{"compound": "NaY2FeO6", "space_group": "R-3", "system": "uniaxial strain ∥ [0001]: +3%, transverse dimensions constant", "method": "mBJ", "remark": "doubtful", "hole effective mass (harmonic mean over directions) [m_e]": 1.302}
{"compound": "Y3Sc2GaN6", "space_group": "P3m1", "system": "biaxially strained by +1.6% in the (11-20) plane", "method": "DFT-PBE", "hole effective mass (harmonic mean over directions) [m_e]": 0.662}
{"compound": "Sr2HfGeO6", "space_group": "Fm-3m", "system": "on the lattice of Sr2HfSnO6", "method": "revPBE", "hole effective mass (harmonic mean over directions) [m_e]": 1.293}
{"compound": "MgO", "space_group": "Fm-3m", "system": "-0.8% biaxial strain in the (001) plane", "method": "DFT (r2SCAN)", "hole effective mass (harmonic mean over directions) [m_e]": 0.882}